First-principles data

vdW-DF2 predicts that SnAuCu (R3̄m) (remark: doubtful: it includes the strain energy of another functional's geometry) has an energy of formation of 0.28 eV/atom.